Compound, Space group, System, experiment, Method, Result
CaIrF6, R-3, -, -, DFT (r2SCAN), zz component of the Ir electric-field-gradient tensor in its principal axis system 46.0 ×10²¹ V/m²; EFG asymmetry parameter η at the Ir site 0.00
Cu3TeS3Cl, R3m, -, -, DFT (r2SCAN), one-dimensional r.m.s. amplitude of vibration of copper atoms at 0 K 0.058 Å; one-dimensional r.m.s. amplitude of vibration of tellurium atoms at 0 K 0.042 Å; one-dimensional r.m.s. amplitude of vibration of sulfur atoms at 0 K 0.053 Å; one-dimensional r.m.s. amplitude of vibration of chlorine atoms at 0 K 0.058 Å
Hg2ReBr8, C2/m, -, -, r2SCAN+rVV10, total magnetic moment per atom 0.0 μB/atom
GeO2(10-11) (P3_121) with a PdGa(110) (P2_13) overlayer, -, -, -, r2SCAN+rVV10, interface dipole Δ -0.10 eV
IrPtAg, P4/nmm, 193Ir Mössbauer spectrum, -, DFT (r2SCAN), Ir Mössbauer ΔEQ -0.70 mm/s; zz component of the Ir electric-field-gradient tensor in its principal axis system -4.54 ×10²¹ V/m²; EFG asymmetry parameter η at the Ir site 0.00
HfOS, P2_13, "Nb-for-Hf substitution, in the growth environment that most promotes this defect", -, r2SCAN with HSE06 band edges, "defect formation energy ΔHD,q (q = +1, EF = EV) -0.82 eV; defect formation energy ΔHD,q (q = 0, EF = EV) 1.44 eV; defect formation energy ΔHD,q (q = -1, EF = EV) 4.13 eV"
rhombohedral Y2Fe17, R-3m, -, "Y2Fe17 (Th2Ni17 type, P63/mmc): magnetic anisotropy constant -0.4 MJ/m³", r2SCAN+SOC, magnetic anisotropy energy density 0.17 MJ/m³; magnetocrystalline anisotropy (MCA) 0.016 meV per magnetic atom; magnetocrystalline anisotropy field μ₀H_A 0.22 T; hardness parameter κ 0.24; theoretical maximum energy product 295 kJ/m³
Ba6AuIn2N, P2_1/c, 197Au Mössbauer spectrum, -, DFT (r2SCAN), Au Mössbauer ΔEQ 0.49 mm/s; zz component of the Au electric-field-gradient tensor in its principal axis system 4.20 ×10²¹ V/m²; EFG asymmetry parameter η at the Au site 0.77